With PBE0-D3(BJ)//ωB97X-D3(BJ), we obtain for electron-impact ion-pair formation from gas-phase IrO2(OH)2 yielding IrO2(OH)⁺ and OH⁻ (remark: not checked against measurements) a thermodynamic threshold (T = 0 K) of 10.36 eV.

With r²SCAN+rVV10, we obtain for the etch step Br2(g) → Br (on 1 Hf and 1 O) + Br (on 2 Hf) (Br2 breaking its Br-Br bond) on bare monoclinic HfO2(001) (1.06 nm² cell) (remark: the saddle covers only a later part of the step; the surface is metastable, as it has a lower form) an atomic charge of the reacting Hf atom at the transition state from Bader analysis of 2.65 e and an atomic charge of the reacting O atom at the transition state from Bader analysis of -1.03 e.

With r²SCAN+rVV10, we obtain for RuO4 adsorbed on a full inhibitor layer of butylphosphonic acid (bound by BuPO3H2 → PC4H10O3* + ½ H2; 5.7 per nm²), less one molecule per cell, on bare Ru(0001) (1.57 nm² cell) (remark: it binds more strongly between the inhibitors; the adsorbed precursor is ionized, so this holds only at about one per cell; the reference layer relaxed to a lower form) a closest O···H contact, O of the molecule to H of an inhibitor of 2.32 Å, a vertical distance of the precursor's Ru above the undisturbed layer's highest heavy atom of -0.3 Å and a net Bader charge of the adsorbed molecule of -0.65 e.

Calculations on the reaction Mo(N(CH3)2)4* → Mo(N(CH3)2)3* + N(CH3)2* on Mo(110) precovered with 3.4 N(CH3)2 per nm² (periodic surface cell of 1.75 square nanometres) with rev-vdW-DF2 yield a length of the breaking Mo-N bond in the transition state of 2.87 Å, a ν_imag of the transition state (magnitude, slab frozen) of 140 cm^-1, a total net Bader charge of the adsorbed species in the TS geometry of -1.04 e and a ZPE correction to the forward barrier of -0.02 eV.

Calculations on interstitial F in amorphous In-Ga-Zn-O with an In:Ga:Zn atomic ratio of 3:1:2 (fluoride site at q = -1, bond lengths F–Zn 1.96 Å, F–In 2.20 and 2.54 Å, Fermi level at the CBM, relative to ½F2) with r²SCAN (remark: a learned potential made the glass; not checked against measurements; one site in one model) yield a defect formation energy E^f[X^q] for q = -1 of -3.09 eV.

With B2GP-PLYP-D3(BJ)//ωB97X-D3(BJ), we obtain for the gas-phase dissociative electron attachment e⁻ + BEtCl → BCl + C2H5⁻ (remark: not checked against measurements) a thermodynamic threshold (T = 0 K) of 3.02 eV.

With PBEsol ΔSCF on r²SCAN+rVV10 geometries, we obtain for a Si atom (in a molecule with no bond to the surface; bonded to N and 3 C) of intact adsorbed SiMe3(NMe2) on amorphous InGaZnO4 with a surface OH density of 6.9 nm⁻² (surface coverage 0.86 nm⁻²) (remark: its lab check passed, but had no case like this; one small patch, and a learned potential made the glass; the surface is metastable, as it has a lower form) a binding energy Eb of the silicon 2p3/2 level with respect to the vacuum level of the surface without adsorbates (calibrated to one measured line) of 105.33 eV.

With LAK on r²SCAN geometries, we obtain for an O atom (bonded to 2 In and 2 Zn; 3.76 Å from the defect) at interstitial H (charge -1; as a hydroxyl; nearest metals Zn at 2.5 Å, Zn at 2.5 Å, In at 2.5 Å, Zn at 2.6 Å and Zn at 2.8 Å) in amorphous InZnO_x (In/Zn = 1/2) (remark: such values missed their lab check; a learned potential made the glass; metals trap two of the electrons, and in HSE06 such forms are almost never as stable as charge +1) a ¹⁷O quadrupolar coupling constant C_Q of 2.44 MHz.

With LAK on r²SCAN geometries, we obtain for an O atom (neighbours Zn at 1.89 Å (which has 4 O), In at 2.03 Å (4 O), In at 2.06 Å (6 O); 3.86 Å from the defect) at an O vacancy (charge +1; the missing O was bonded to 1 In, 1 Ga and 1 Zn; nearest metals In at 2.1 Å, Ga at 2.2 Å, Zn at 2.4 Å, Zn at 3.2 Å and Ga at 3.2 Å) in amorphous multicomponent oxide with In, Ga and Zn cations in a mole ratio of 1:3:6 (remark: not checked against measurements; a learned potential made the glass; it may ionize in a larger cell; this form is never the stable one in HSE06) a ¹⁷O isotropic hyperfine coupling constant of -34.1 MHz, a principal ¹⁷O HFCC (smallest in magnitude) of -26.8 MHz, an intermediate-magnitude principal value of the ¹⁷O hyperfine tensor of -26.8 MHz and a principal value of A(¹⁷O) with the largest magnitude of -48.7 MHz.

Calculations on Mn on C's site in 4H-SiC (space group P63mc) (on the 2a site with 4 Si neighbours at a mean 1.89 Å) with r²SCAN yield a manganese Bader net charge at a total defect charge of +2 of 0.18 e, a manganese Bader net charge at a total defect charge of +1 of -0.56 e, a manganese Bader net charge at a total defect charge of 0 of -0.79 e and a manganese Bader net charge at a total defect charge of -1 of -1.05 e.

Calculations on non-polar orthorhombic (Pbcn) HfO2 with Ca on 3.12% of the cation sites and compensating vacancies on 1.56% of the O sites (clamped to the polar phase's (111) plane at +3% biaxial strain, in its own lowest orientation, one quasi-random Hf31CaO63 cell) with HSE06 on r²SCAN+rVV10 geometries (remark: not checked against measurements) yield a relative energy with respect to the ferroelectric Pca2_1 film of -2.3 meV per formula unit.

Calculations on a Cl atom (in Cl4Mo; bonded to Mo, and to Ni of the surface) of reacted MoCl5 (split into Cl4Mo (on Ni and Si) and Cl (on Si)) on pristine NiSi(010) in the Pnma setting with b as the smallest lattice parameter (surface coverage 0.89 nm⁻²) with r²SCAN ΔSCF on r²SCAN+rVV10 geometries (remark: its lab check passed, but had no case like this; the thin slab distorts; the surface is metastable, as it has a lower form; other products may be lower) yield a Cl 2p3/2 core-level binding energy relative to EF (calibrated against one experimental peak) of 198.36 eV.

With RPBE//rev-vdW-DF2, we obtain for the reaction Ir(CH2CHCH2)* + O* → Ir(CH2CCH2)* + OH* on Ir(211) a transition-state energy relative to the separately adsorbed reactants of 2.01 eV.

Calculations on the sublimation 1/3 Cu3(C5ClF6N2)3(s) → CuC5ClF6N2(g) (C5ClF6N2 has SMILES FC(F)(F)c1n[n-]c(C(F)(F)F)c1Cl) (molecular crystal, SG P-1, 2 f.u./primitive cell, disordered structure treated as ordered) with r²SCAN-D4//rev-vdW-DF2 (remark: the same calculation in rev-vdW-DF2 missed its lab check on differences between like compounds) yield an electronic sublimation energy (no vibrational corrections) of 318.4 kJ mol⁻¹ and a ΔH_subl at 298 K (est., static energy less 2RT) of 313.5 kJ mol⁻¹.

With r²SCAN, we obtain for the H-N pair (H_i–N_Si) in diamond cubic Si (space group Fd-3m) (charge 0, C3v symmetry, local vibrational mode: the highest of 3, mainly a stretch of Si-H) a harmonic vibrational frequency of 2262 cm^-1, a vibrational wavenumber in the harmonic approximation using a cell with 64 sites and a single k point of 2242 cm^-1, a harmonic wavenumber with deuterium substituted for the hydrogen atom of the defect of 1624 cm^-1 and a harmonic wavenumber for ²⁸Si → ³⁰Si substitution at a site 1.47 Å from the H atom of the defect of 2260 cm^-1.

Calculations on a-HfO2/a-InGaZnO4 interface with a nearby oxygen vacancy (6.3 Å into the amorphous InGaZnO4 from interface 1, total charge +2, reaction: H in the O vacancy + H on a nearby anion → the vacancy + H2) with r²SCAN (remark: one path at one site in one model; the end was held apart, and is no minimum; the H2 is bound to the site; a doubtful saddle; no saddle lies above both ends; only H's modes are counted; not checked against measurements) yield a ZPE correction to the forward barrier (H) of -0.102 eV, a ΔE_ZPE‡ (forward, D) of -0.072 eV, a zero-point energy correction to the reverse barrier for hydrogen of 0.000 eV, a ΔE_ZPE,rev (D) of 0.000 eV, a zero-point energy contribution to ΔE of reaction, with hydrogen of -0.102 eV and a reaction ZPE change, products minus reactants, with D of -0.072 eV.

Calculations on the reaction Al-O + H2O → Al-OH + H-O of one molecule with one Al-O bond in non-crystalline Al2SiO5 (representative scissile bond of 1.8 Å, attacked Al center 4-fold coordinated by O, departing O 3-fold by Al, angled 123° and 127° from that bond) with r²SCAN on r²SCAN+rVV10 geometries (remark: not checked against measurements; a learned potential made the glass; other bonds change too; the search is unsure in glasses with a metal) yield an energy of the pre-reaction complex relative to the gas-phase molecule and the bare glass of 0.91 eV.

Calculations on nitrogen vacancy (V_N) in the vicinity of the Si2N2O/Si(001) interface (at a depth of 2.6 Å in amorphous Si2N2O from interface 2, 3-fold coordinated by Si) with HSE (remark: one site in one model; the defect moves or rebonds away from this site; a lower state of another sort isn't counted; this method missed its lab check) yield an effective Hubbard correlation energy U of the defect at charge 0 of 0.50 eV.

Calculations on an O atom (bonded to 2 In and 2 Zn; 3.38 Å from the defect) at interstitial H (charge -1; as H on metal; nearest metals In at 1.7 Å, In at 2.4 Å, In at 3.1 Å, Zn at 3.3 Å and Zn at 3.6 Å) in amorphous multicomponent oxide with In, Ga and Zn cations in a mole ratio of 4:2:3 with HSE06 on r²SCAN geometries (remark: such values missed their lab check; a learned potential made the glass; usually not the lowest form at this charge) yield a ¹⁷O quadrupolar coupling constant C_Q of -2.84 MHz.

With ωB97M-V without VV10//ωB97X-D3(BJ), we obtain for gaseous Hf(SiMe3)Cl3 (name: trichloro(trimethylsilyl)hafnium) a permanent electric dipole moment of 0.81 D.

With r²SCAN ΔSCF on r²SCAN+rVV10 geometries, we obtain for a C atom (in C4H10Al; bonded to 2 H, C and Al; one of 2 alike) of reacted AlEt3 (split into C4H10Al (on Ge) and C2H5 (on Si)) on bare Si0.5Ge0.5(100) slab with surface dimers buckled in a p(2 × 2) pattern (surface coverage 0.82 nm⁻²) (remark: its lab check passed, but had no case like this; one random arrangement of the alloy; other products may be lower) a binding energy Eb of the carbon 1s level with respect to the vacuum level of the surface without adsorbates (calibrated to one measured line) of 288.53 eV.

Calculations on an O vacancy in amorphous In-Ga-Zn oxide (In:Ga:Zn = 2:3:1) (174-atom sample no. 7) with HSE06 (relaxed in HSE06) + transition-state theory with r²SCAN prefactors (remark: a learned potential made the glass; not checked against measurements; a lower path may be missing) yield a diffusion activation energy of the defect (charge state +2, 100–400 °C) of 1.76 eV and a log10 of the Arrhenius prefactor of the diffusivity in cm²/s for charge +2 between 100 and 400 °C of -0.3.

With DLPNO-CCSD(T)/CBS//B3LYP-D4 plus ωB97M-V/SMD solvation, we obtain for the aqueous cleavage of the Si-F bond of Si(OSiH3)(OH)2-F (a cluster model of fluorinated SiO2) by water (helped by HF) (3 further explicit waters, etchant at 1 mol/L, associative path) (remark: this method missed its lab check) a Gibbs free energy barrier at 25 °C (largest rise from the reactants or any preceding minimum) of 89.1 kJ mol⁻¹ and a per-bond log10 TST rate (rate in s⁻¹) for 1 M etchant at T = 25 °C of -2.8.

With harmonic transition-state theory on r²SCAN+rVV10//rev-vdW-DF2, we obtain for cleavage of SiF2N(CH3)2* into N(CH3)2* and SiF2* on δ-Ni2Si(100) terminated by Ni (axis convention b < a < c) (remark: the same calculation in rev-vdW-DF2 missed its lab check on barriers) a log₁₀ of the forward rate constant kf (s⁻¹) at 200 °C of -0.7, a log₁₀ of the forward rate constant kf (s⁻¹) at 300 °C of 1.8 and a log₁₀ of the forward rate constant kf (s⁻¹) at 400 °C of 3.6.

Calculations on the removal of one surface atom as Cu(g) on Cu(100) + 3.9 O/nm² (adsorbed on the bare surface) (in-plane supercell area: 1.01 nm2) with RPBE//r²SCAN+rVV10 (remark: not checked against measurements; an upper bound) yield a removal energy at the easiest site found, with any ligands taken from the surface of 3.43 eV.

Calculations on gaseous MoO2Cl(OMe)⁺ (doublet, cation of: chloro(methoxo)dioxomolybdenum) with ωB97X-D3(BJ) yield a minimum spin population (Hirshfeld) of a terminal oxygen atom bound to the central molybdenum of 0.01, a maximum spin population from Hirshfeld analysis on one lone oxygen atom attached to the central molybdenum atom of 0.06, a Hirshfeld spin density on Cl of 0.00 and an integrated spin density on the MeO moiety (Hirshfeld partitioning) of 0.96.

Calculations on SiH2OCH3 adsorbed on Si-terminated ZrSi2(021) (axes c < a < b) with rev-vdW-DF2 (remark: this method missed its lab check) yield a formation energy (gas-phase reference states: CH4, H2O, SiH4, H2) of -0.93 eV.

With PBE0-D3(BJ)/SMD//B3LYP-D4, we obtain for the aqueous cleavage of the Si-O bond of Si(OH)-O at a bridgehead of the cage Si(OSiH2O)3SiH (a cluster model of SiO2) by HF (3 extra explicit H2O, [etchant] = 1 M, associative pathway) (remark: this method missed its lab check; in ωB97M-V/SMD it lies below a neighboring minimum, so is no barrier from that side) a G_rel of transition state 2 (H transfer and Si–O bond rupture, 25 °C, zero at the isolated reactants) of 46.8 kJ mol⁻¹.

Calculations on the ligand transfer F* + SiCl2(CH3)2 → Cl* + SiFCl(CH3)2, which hands Cl to a top In atom (originally bonded to 3 O and 3 F) on fluorinated bixbyite In2O3(111), with 3.4 F per nm² (1.78 nm² cell) with r²SCAN+rVV10 yield an atomic charge of the reacting In atom at the transition state from Bader analysis of 2.01 e, an atomic charge of the reacting F atom at the transition state from Bader analysis of -0.85 e, an atomic charge of the reacting Si atom at the transition state from Bader analysis of 2.95 e and an atomic charge of the reacting Cl atom at the transition state from Bader analysis of -0.69 e.

Calculations on H impurity at the Sigma 11 (113) symmetric tilt boundary about [1-10] in fcc Rh (1 solute atom per 0.84 nm²) with RPBE (remark: the same calculation in r2SCAN missed its lab check) yield an energy change on moving the solute from an interstitial site in bulk Rh to the most stable segregation site of -0.15 eV.

Calculations on the reaction Mo(PhEt)2 → C16H19Mo* + H* (by C-H scission; Mo(PhEt)2 = bis(ethylbenzene)molybdenum) at a full inhibitor layer of trimethoxy(propyl)silane (bound by Si(nPr)(OMe)3 → SiC5H13O2* + CH2O* + ½ H2; 2.0 per nm²), less one molecule per cell, on clean W(110) (10 Pa gas pressure, 1.48 nm² cell) with transition-state theory on optB88-vdW//r²SCAN+rVV10 (remark: not checked against measurements; from a constrained structure, not a true saddle; the reference layer relaxed to a lower form; with estimated vibrations) yield a log10 of the net turnover frequency in s⁻¹ at 150 °C, neglecting competing reactions of 4.2, a log10 of the net turnover frequency in s⁻¹ at 250 °C, neglecting competing reactions of 4.1 and a log10 of the net turnover frequency in s⁻¹ at 350 °C, neglecting competing reactions of 4.1.

Calculations on bis(ethylcyclopentadienyl)ruthenium adsorbed on a full inhibitor layer of acetic acid (bound by AcOH + OH* → C2H3O2* + H2O; 3.4 per nm²), less one molecule per cell, on OH-terminated amorphous SiO2 (4.1 OH nm⁻²) (1.45 nm² periodic slab model) with transition-state theory on ωB97M-V//r²SCAN+rVV10 (remark: not checked against measurements; one patch of a glass that a learned potential made; the slab has a lower form; with estimated vibrations) yield a molecular desorption activation energy from the local Arrhenius slope at 250 °C of 0.74 eV, a log10(k_des/s⁻¹) for molecular desorption at 150 °C of 9.4, a log10(k_des/s⁻¹) for molecular desorption at 250 °C of 11.1 and a log10(k_des/s⁻¹) for molecular desorption at 350 °C of 12.2.